Within r2SCAN, Sc2InS4 in C2/m is found to have a heat of formation of -1.7 eV/atom.

Within r2SCAN, orthorhombic V4Mo2Si5 in Ibam is found to have a heat of formation of -0.5 eV/atom.